{"compound": "Cs2LaSb4O12F", "space_group": "R-3", "method": "r2SCAN+rVV10", "weighted surface energy of the Wulff shape [J m⁻²]": 0.42, "Wulff area fraction of the main facet family [%]": 70, "Wulff shape flatness": 4.6, "elongation of the Wulff polyhedron": 1, "particle sphericity from the Wulff construction": 0.64, "energy of formation for a particle 5 nanometres in size [eV per atom]": -2.002}
{"compound": "LiNbW3S8", "space_group": "P6_3/mmc", "system": "face: (0 0 1)", "method": "r²SCAN", "weighted surface energy of the Wulff shape [J m⁻²]": 0.42, "Wulff shape flatness": 6.28, "elongation of the Wulff polyhedron": 1, "particle sphericity from the Wulff construction": 0.56, "energy of formation for a particle 5 nanometres in size [eV per atom]": -0.983}
{"compound": "KLa3Hf4Sb2Te2O24", "space_group": "P-3", "system": "face: (1 0 4)", "method": "r²SCAN", "weighted surface energy of the Wulff shape [J m⁻²]": 0.64, "Wulff area fraction of the main facet family [%]": 57, "Wulff shape flatness": 3.4, "elongation of the Wulff polyhedron": 1, "particle sphericity from the Wulff construction": 0.71, "energy of formation for a particle 5 nanometres in size [eV per atom]": -2.609}
{"compound": "KAlO2", "space_group": "R-3m", "method": "r²SCAN", "remark": "with most of the surface rearranged", "weighted surface energy of the Wulff shape [J m⁻²]": 0.36, "Wulff area fraction of the main facet family [%]": 65, "Wulff shape flatness": 1, "elongation of the Wulff polyhedron": 1.92, "particle sphericity from the Wulff construction": 0.85, "energy of formation for a particle 5 nanometres in size [eV per atom]": -2.563}
{"compound": "Hf2C", "space_group": "R-3m", "method": "r2SCAN+D4", "weighted surface energy of the Wulff shape [J m⁻²]": 2.15, "Wulff shape flatness": 1.27, "elongation of the Wulff polyhedron": 1, "energy of formation for a particle 5 nanometres in size [eV per atom]": -0.446}
{"compound": "Ag", "space_group": "R-3m", "observed": "Ag (Fm-3m): mean surface energy 1.14 J/m² (crystal-vapor)", "method": "r2SCAN+rVV10", "weighted surface energy of the Wulff shape [J m⁻²]": 1.25, "Wulff area fraction of the main facet family [%]": 18, "Wulff shape flatness": 1, "elongation of the Wulff polyhedron": 1.03, "particle sphericity from the Wulff construction": 0.95, "energy of formation for a particle 5 nanometres in size [eV per atom]": 0.169}
{"compound": "HfZrGe2O8", "space_group": "I-4", "method": "GGA-PBEsol", "weighted surface energy of the Wulff shape [J m⁻²]": 1.39, "Wulff area fraction of the main facet family [%]": 37, "Wulff shape flatness": 1.25, "elongation of the Wulff polyhedron": 1, "particle sphericity from the Wulff construction": 0.93, "energy of formation for a particle 5 nanometres in size [eV per atom]": -2.539}
{"compound": "KCa2La5Eu4", "space_group": "P-3m1", "method": "r2SCAN+rVV10", "weighted surface energy of the Wulff shape [J m⁻²]": 0.43, "Wulff area fraction of the main facet family [%]": 52, "Wulff shape flatness": 2.61, "elongation of the Wulff polyhedron": 1, "particle sphericity from the Wulff construction": 0.79, "energy of formation for a particle 5 nanometres in size [eV per atom]": 0.204}